When solid Ga2(C4H7O3)2(Me)4 (C4H7O3 has SMILES COC(=O)C(C)[O-]) (molecular solid crystallizing in P21/c, primitive cell containing 2 formula units) is calculated with r2SCAN-D4//rev-vdW-DF2 (remark: the same calculation in rev-vdW-DF2 missed its lab check on differences between like compounds; melting and decomposition are ignored; this method overstates metal-organics' vapor pressures, on average over tenfold), the log10 of the vapor pressure in Pa (25 °C) is -3.1, the log10 of the vapor pressure in Pa (75 °C) is 0.1, the log10 of the vapor pressure in Pa (125 °C) is 2.5, the log10 of the vapor pressure in Pa (175 °C) is 4.4 and the sublimation temperature at a vapor pressure of 1 Torr is 388 K.

When the reaction O-SiMe3* + OH → O-SiMe2(OH)* + Me (ligand's substitution by a radical; following O-H* + SiMe3(NMe2) → O-SiMe3* + HNMe2; the grafted Si is bonded to one O of the surface) on silanol-terminated SiO2(101) in the α-cristobalite structure, αOH = 4.9 OH/nm² (single silanols only) (surface cell area 1.63 nm²) is calculated with HSE06-D3(BJ)//r2SCAN+rVV10 (remark: not checked against measurements), the adsorption energy before reaction (negative if bound) is -0.18 eV and the reaction energy (from the separated reactants to the separated products, at the best site found) is -1.96 eV.

When the NH adlayer on the N-terminated ε-TaN(10-11) surface (1.12 nm² surface supercell) is calculated with rev-vdW-DF2 (remark: the surface itself rearranges), the work function (12.5 per nm²) is 3.74 eV and the mean Bader charge per adsorbate (12.5 per nm²) is -0.80 e.

When the reaction Hf(NMe2)4 → C8H23HfN4* + H* (by C-H scission; Hf(NMe2)4 = tetrakis(dimethylamido)hafnium) at a full inhibitor layer of chlorotrimethylsilane (bound by SiMe3Cl → SiC3H9* + Cl*; 2.0 per nm²), less one molecule per cell, on W(110) (clean surface) (10 Pa gas pressure, 1.48 nm² cell) is calculated with transition-state theory on rev-vdW-DF2//r2SCAN+rVV10 (remark: not checked against measurements; an unconfirmed saddle; assumes that the H is carried off; the inhibitors move aside, over an unknown barrier; with estimated vibrations), the log10 of the net rate per site in s⁻¹, ignoring competing reactions (150 °C) is 4.1, the log10 of the net rate per site in s⁻¹, ignoring competing reactions (250 °C) is 4.1 and the log10 of the net rate per site in s⁻¹, ignoring competing reactions (350 °C) is 4.0.

We ran a collision-limit estimate on CCSD(T)//PBE0-D3(BJ) on the gas-phase reaction CoCp(CO)(CNMe) → CoCp(CNMe) + CO (CNMe: methyl isocyanide) (remark: not checked against measurements; a large T1 diagnostic) and found that its log10 of an upper bound on the high-pressure rate constant in s⁻¹ (200 °C) is -1.1, its log10 of an upper bound on the high-pressure rate constant in s⁻¹ (300 °C) is 2.3 and its log10 of an upper bound on the high-pressure rate constant in s⁻¹ (400 °C) is 4.7.

When an unsupported (001) nanosheet comprising 7 cationic layers of t-HfO2 (P42/nmc) (orientation given in the axes of a 3.6 × 3.6 × 5.2 Å cell, both faces clean) is calculated with PBEsol on r2SCAN+rVV10 geometries (remark: not checked against measurements), the surface energy (mean of both faces) is 1.44 J/m2, the energy relative to the bulk monoclinic (P21/c) phase is 462.0 meV per cation, the energy of the crystal that it was cut from relative to the bulk monoclinic (P21/c) phase is 134.8 meV per cation and the magnitude of the difference between its faces' vacuum levels is 0.01 eV.

When the gas-phase oxidative addition Ir(MeCp) + SiH2Cl2 → Ir(SiH2Cl)(MeCp)Cl is calculated with PW6B95-D3(BJ)//ωB97X-D3(BJ) (remark: the same calculation in ωB97M-V missed its lab check on transition metals' reaction enthalpies; strong spin-orbit coupling is left out), the reaction enthalpy at 298 K is -322.1 kJ/mol.

When a Si atom (bonded to H and 3 C) of intact adsorbed SiHMe3 on Ru(0001), with a quarter layer of O in hcp hollows (2×2) (coverage 0.99 per nm²) is calculated with r2SCAN ΔSCF on r2SCAN+rVV10 geometries (remark: its lab check passed, but had no case like this; at best metastable, as a reacted form is lower), the core-level Si 2p3/2 binding energy (from the Fermi level, calibrated to one measured line) is 100.35 eV.

We ran scalar-relativistic CCSD(T) on an isolated pair of neutral Tc and Pt atoms (lowest electronic state found, head-on collision, by centre-of-mass energy) (remark: not checked against measurements; lacks spin-orbit coupling, which matters here) and found that its distance of closest approach (at 3 eV) is 1.768 Å, its distance of closest approach (at 10 eV) is 1.614 Å and its distance of closest approach (at 30 eV) is 1.420 Å.

When the gas-phase reaction Zr(CH3O)(MeCp)2(CH3) → Zr(MeCp)2(CH3) + CH3O is calculated with ωB97M-V//PBE0-D3(BJ) (remark: not checked against measurements), the reaction enthalpy at 298 K is 421.3 kJ/mol.

We ran r2SCAN with HSE06 band edges on a Ru(Ge) center in Ge (dopant-favourable growth limit, (Δμ_Ru, Δμ_Ge) = (-0.82, 0) eV with respect to the elements) (remark: an unsure finite-size correction; the defect may not keep this charge in a larger cell; not checked against measurements) and found that its formation energy with Fermi level at valence band top (charge -2) is 3.46 eV.

We ran PBEsol on HSE06 geometries on the model's 76 N atoms bonded to four Ga in the GaN in a stack of epitaxial Al0.25Ga0.75N on GaN(0001) with no misfit strain relaxation (remark: atoms' shifts narrowly missed their lab check; one small model of the interface; the alloy is an ordered stand-in) and found that its mean initial-state N 1s binding-energy shift (relative to the mean line inside the GaN) is 0.00 eV, its lowest initial-state N 1s binding-energy shift (relative to the mean line inside the GaN) is -0.05 eV and its highest initial-state N 1s binding-energy shift (relative to the mean line inside the GaN) is 0.05 eV.

When a freestanding ZrO2 membrane with (101) faces and 4 cation layers, derived from the polar oIII polymorph (Pca2_1) (polar along c, both faces bare) is calculated with r2SCAN+rVV10 (remark: not checked against measurements), the spacing between cation layers 1 and 2 (counted from the polarization's positive face) is 1.339 Å, the spacing between cation layers 2 and 3 (counted from the polarization's positive face) is 2.142 Å and the spacing between cation layers 3 and 4 (counted from the polarization's positive face) is 1.536 Å.

When the IDB* inversion domain boundary on (10-10) in hexagonal BeO [P63mc, no. 186] (εxx = εyy = −2%, with x and y in the plane) is calculated with HSE06 on r2SCAN geometries (remark: not checked against measurements), the fault energy is 272 mJ/m².

We ran r²SCAN on magnesium interstitial in amorphous SiO2 (charge state +1, averaged over the lowest-energy site in each cell) (remark: this method missed its lab check; a learned potential made the glass) and found that its distance from Mg to its nearest atom is 1.84 Å.

We ran PBEsol + Boltzmann transport with a constant relaxation time on orthorhombic CoSb2 (r2SCAN-relaxed structure, c < a < b) (remark: the same calculation in r2SCAN missed its lab check on Hall coefficients for a constant mean free path; a component's sign depends on the scattering that is assumed; so anisotropic that a polycrystal's value can lie far from the mean) and found that its ordinary weak-field Hall coefficient at 295 K (negative if electron-like) (field along a) is -1.48 ×10⁻¹⁰ m³/C, its ordinary weak-field Hall coefficient at 295 K (negative if electron-like) (field along b) is -1.13 ×10⁻¹⁰ m³/C, its ordinary weak-field Hall coefficient at 295 K (negative if electron-like) (field along c) is 13.5 ×10⁻¹⁰ m³/C and its ordinary weak-field Hall coefficient at 295 K (negative if electron-like) (averaged over directions) is 3.63 ×10⁻¹⁰ m³/C.